DFT results

- [GaI(H₂O)₅]2+ cation in aqueous media, octahedral, singlet: B3LYP-D4/C-PCM with no outer waters length of the Ga–I bond 2.617 Å, d_min(Ga–OH2) 2.029 Å, longest Ga–OH2 bond length 2.047 Å